DFT results

With r²SCAN, we obtain for Li2MgS4Sn (Pc) a formation energy of -1.24 eV/atom.